DFT results

Formula  Space group  Method  Net moment [μB/atom]
tetragonal FeNi6Au  P4/mmm  r2SCAN  0.9
orthorhombic Ti3MoMn  Cmcm  r2SCAN  0.0
rhombohedral Eu3MnO6  R-3  r2SCAN+U  1.9
monoclinic Cs2RbP2  C2/c  r2SCAN+rVV10  0.2
GdCoC  P42/mmc  r2SCAN  0.0
Na2HgCdF8  P-1  r2SCAN  0.0
V3Ir2Pt  P4/mmm  r2SCAN  0.0
orthorhombic ZnCrO(AsO4)  Pnma  r2SCAN+U  0.4